ScInS3 (Cmc21) by optB86b-vdW → net spin moment 0.00 μ_B/atom
VNiP (Pnma), (013) surface by r2SCAN → workfunction 4.35 eV
La6CoHg2(031) slab (No. 38), spin-paired calculation by r2SCAN → γ_surf 0.78 J m-2
LiNi2O4 (No. 74) by r²SCAN+U → calculated band gap 0.45 eV
1T-tantalum ditelluride (No. 164) by r2SCAN → Ep,mid/Ep,max of the three principal plasma energies 1, flat-surface solar absorptance 56 %, −ε1/ε2 at 1550 nm 0.70, R(1550 nm) 54 %, reflectance difference between polarizations at 1550 nm 62 points
AuSbTe (No. 15) by r²SCAN+rVV10 → heat of formation -0.12 eV/atom
Hf3GeO8 (No. 121) by r²SCAN, from the elastic constants → polycrystalline P-wave velocity VP 5.65 km/s, shear-wave speed in the polycrystal 2.39 km/s, elastic Debye temperature 338 K
Y2FeC2 (C2/m), no spin by r2SCAN → mass density 5.51 g/cm³, cohesive energy 5.89 eV/atom, D(EF) 0.94 per eV per atom
InZr4Te8(0001) slab (No. 166) by r2SCAN → workfunction 4.15 eV
PbSiTe2 (Pm) by r²SCAN+rVV10 → bulk modulus 35 GPa
Fe4Zn5 (I4/mmm) by r2SCAN → bulk modulus 126 GPa
BaSi6ON8 (No. 44) by Boltzmann equation in the hybrid HSE06 → proportion of lattice thermal conductivity due to interband phonon tunnelling at 300 K (Boltzmann transport, HSE06) 2.20 %, mean relative phonon linewidth at 300 K (HSE06) 0.7 %, directionally averaged HSE06 κL at 300 K 14.93 W/m·K
CdBe2Te3 (No. 9) by phonons at Γ and the response to a field (r²SCAN) → static dielectric constant εs (AMSET input) 9.5, effective PO phonon energy ħω_PO 28 meV
Pd4Au3Ga (No. 139) by r2SCAN → mass density 14.27 g/cm³, energy relative to the most stable decomposition products 15 meV atom⁻¹, cohesive energy 3.96 eV/atom, D(EF) 0.16 per eV per atom
orthorhombic calcium titanate (No. 62) by r2SCAN → high-frequency dielectric constant ε∞ (r2SCAN) 5.64; vs observed: electronic permittivity = 6 (300 K)
TiAl3-type TaGa3 by vdW-DF-cx → net spin moment 0.00 μ_B/atom
Sc5Ti3N8 (No. 166) by r²SCAN+DMFT at 600 K with no U on the anions → ∫σ_DMFT(ω)dω/∫σ_band(ω)dω for ħω below 0.5 eV 99 %, visible light transmittance of a 10 nm film (DMFT) 75.2 %, DMFT solar absorptance of a flat metal surface 50 %, DMFT-calculated linear absorption coefficient for 633 nm light 13.9 per μm, reflectivity at 633 nm (DMFT) 10 %, PM-phase bandgap Eg in the DMFT calculation of optical spectra 0.0 eV
MgAs2 (No. 98) by r2SCAN → phonon thermal conductivity κph in the direction where it is highest, from the Boltzmann equation with r2SCAN at 300 K 9.18 W/m·K
antifluorite Rb2Te (Fm-3m) by HSEsol → V/N 49.9 Å³ per atom
Mg3Si4O10(O2) (No. 9) by DD-r²SCANH → calculated band gap 8.46 eV
Nb4Ru (R-3m) by G0W0@r²SCAN → hot-electron lifetime at 2 eV (G0W0) 10.0 fs, inelastic mean free path (IMFP) of 2 eV electrons from G₀W₀ 3.6 nm, inelastic mean free path (IMFP) of 5 eV electrons from G₀W₀ 0.8 nm, hot-hole lifetime at 2 eV (G0W0) 5.6 fs, inelastic scattering length of holes at 2 eV in the G0W0 approximation 1.5 nm
BaAu4Al4(112) slab (No. 87) by r2SCAN → γ_surf 1.04 J m-2
Pt2Cu5 (No. 12) by r²SCAN, with independent particles → film k at 248 nm 1.67, film refractive index at 248 nm 1.53
Sn2Ge2O7 (No. 2) by r²SCAN+rVV10 → modulus of rigidity (G) 41 GPa, modulus of elasticity 106 GPa